Calculated properties

Task: estimate the rev-vdW-DF2 result for the band of the rock of CH3 bonded to Si (mixed with the wag of SiH2 bonded to C and Si; Si-C stretch of CH3 bonded to Si; the lower in wavenumber of 2 such; one mode per cell) at the reacting site before the step SiH2CH3* → SiH* + CH4(g) (at two bonded surface atoms (Si-SiH2CH3 and Si-H)) on otherwise hydrogen-covered silicon (110) face (1.3 nm² supercell).
Answer: harmonic wavenumber 654 cm-1

Task: estimate the GGA-PBEsol result for the band of the rock of CH3 bonded to Si (mixed with the motion of the slab's own bonds; the higher in wavenumber of 2 such; 11 modes per cell) on amorphous SiO2 with 4.1 Si-CH3 per nm² (1.5 nm² supercell) (remark: such values missed their lab check in r2SCAN+rVV10; one small patch, and a learned potential made the glass; less sure, as it couples to atoms that were held).
Answer: harmonic wavenumber (intensity-weighted mean) 787 cm-1